DFT results

DFT-r2SCAN run on trigonal La₂O₂Se (space group P3̄m1, #164) finished: 5d orbital population per La atom (occupied states) = 1.3, VBM-referenced center of mass of the occupied La 5d partial DOS = -2.58 eV, 4f orbital population per La atom (occupied states) = 0.2, VBM-referenced center of mass of the occupied La 4f partial DOS = -1.75 eV, 2p orbital population per O atom (occupied states) = 4.7, VBM-referenced center of mass of the occupied O 2p partial DOS = -2.49 eV
r²SCAN+rVV10 run on monoclinic C₁₃H₇F₄N (space group Pc, #7) finished: formation energy from the elements = -0.29 eV atom⁻¹
r²SCAN+rVV10 run on monoclinic Al₂Si₂O₅(OH)₄ (space group Cc, #9) finished: density-of-states mass md* for holes = 17 m_e, effective density of states at the valence band edge at 300 K = 1.7e+21 cm⁻³, energy spacing of the two uppermost valence bands = 0.00 eV
DFT-r2SCAN run on tetragonal Ta₃Rh₂Ir (space group P4/mmm, #123) finished: N(EF) with SOC = 0.71 per eV per atom, cohesive energy Ec including the spin-orbit interaction = 7.13 eV atom⁻¹
DFT-r2SCAN run on tetragonal MnPd₆Bi (space group P4/mmm, #123) finished: N(EF) with SOC = 0.55 per eV per atom
DFT-r2SCAN run on triclinic BaBiO(AsO₄) (space group P1̄, #2) finished: 4s orbital population per As atom (occupied states) = 0.5, VBM-referenced center of mass of the occupied As 4s partial DOS = -8.16 eV, 4p orbital population per As atom (occupied states) = 1.2, VBM-referenced center of mass of the occupied As 4p partial DOS = -4.60 eV, 2p orbital population per O atom (occupied states) = 5.1, VBM-referenced center of mass of the occupied O 2p partial DOS = -2.22 eV
DFT-r2SCAN run on tetragonal Zr₂Ni₉Al (space group P4/mmm, #123) finished: average Bader volume of Zr = 11.9 Å3, average Bader volume of Ni = 13.0 Å3, average Bader volume of Al = 5.4 Å3
DFT-r2SCAN run on tetragonal Au₅GaSb (space group P4/mmm, #123) finished: mean imaginary dielectric constant ε₂ due to interband transitions at wavelengths of 800 to 2500 nm = 59
DFT-r2SCAN run on Mg3ZrAu2 (space group Pmc21) finished: spectral width of the hyperbolic regime = 0.00 eV, mean imaginary dielectric constant ε₂ due to interband transitions at wavelengths of 800 to 2500 nm = 53
DFT-r2SCAN run on c-Hf₃N₄ finished: conduction-band effective mass = 0.41 m_e
DFT-r2SCAN run on orthorhombic Au₂GaSn (space group Pmmn, #59) finished: reflectivity at 450 nm = 74 %, reflectivity at 550 nm = 79 %, reflectivity at 633 nm = 78 %, reflectivity at 650 nm = 77 %
r²SCAN+rVV10 run on orthorhombic BaCuScTe₂Se (space group Cmcm, #63) finished: average Bader volume of Ba = 26.8 Å3, average Bader volume of Cu = 14.8 Å3, average Bader volume of Sc = 11.6 Å3, average Bader volume of Te = 39.4 Å3, average Bader volume of Se = 29.9 Å3
DFT-r2SCAN run on Sr2MgReO6 (space group C2/m) finished: spectral width of the hyperbolic regime = 0.01 eV, mean imaginary dielectric constant ε₂ due to interband transitions at wavelengths of 800 to 2500 nm = 0.44
DFT-r2SCAN run on orthorhombic Ag₃Ga₂Sn (space group Cmcm, #63) finished: V/N = 19.4 Å^3/atom
DFT-r2SCAN run on Sr2MgAu3Zn4 (space group P-4m2) finished: Mg NQCC (absolute value) = 2.33 MHz, highest nuclear quadrupole resonance frequency of magnesium = 0.698 MHz
DFT-r2SCAN run on monoclinic Mg₃Pt₂Zn₂ (space group C2/m, #12) finished: average Mg Bader charge = 1.57 e, average Pt Bader charge = -2.27 e, average Zn Bader charge = -0.08 e
r²SCAN+rVV10 run on hexagonal BaSnSeS (space group P6₃mc, #186) finished: Vzz at the Ba nucleus = 9.07 ×10²¹ V/m², ηQ(Ba) = 0.00, Ba NQCC (absolute value) = 51.7 MHz, highest nuclear quadrupole resonance frequency of barium = 25.9 MHz, Vzz at the Sn nucleus = -18.5 ×10²¹ V/m², ηQ(Sn) = 0.00
DFT-r2SCAN run on trigonal Cr₃NiSb₄ (space group P3̄m1, #164) finished: CIELAB lightness = 76, CIE a* = -3, CIELAB b* (+ yellow, − blue) = 4, C* = 5
DFT-r2SCAN run on tetragonal Co₂Zr₃B₂N₃ (space group I4/mmm, #139) finished: N(EF) = 0.42 per eV per atom
DFT-r2SCAN run on monoclinic Li₂AgPaSe₄ (space group P2/m, #10) finished: average Li Bader charge = 0.90 e, average Ag Bader charge = 0.40 e, average Pa Bader charge = 2.17 e, average Se Bader charge = -1.10 e
DFT-r2SCAN run on orthorhombic FeRh₅Al₆ (space group Immm, #71) finished: product of resistivity and electron mean free path along the least favourable axis = 27.0 ×10⁻¹⁶ Ω m²
DFT-r2SCAN run on trigonal Y₃Se₂S (space group P3̄m1, #164) finished: average Bader volume of Y = 15.9 Å3, average Bader volume of Se = 31.2 Å3, average Bader volume of S = 27.4 Å3
DFT-HSE06 run on orthorhombic Bi₂CuSbS₅ (space group Cmc2₁, #36) finished: theoretical band-gap energy = 1.24 eV
DFT-r2SCAN run on trigonal CaTiPt₂Ga₂ (space group P3̄m1, #164) finished: Vzz at the Ca nucleus = -2.24 ×10²¹ V/m², ηQ(Ca) = 0.00, Ca NQCC (absolute value) = 2.21 MHz, highest nuclear quadrupole resonance frequency of calcium = 0.474 MHz, Vzz at the Ti nucleus = 1.66 ×10²¹ V/m², ηQ(Ti) = 0.00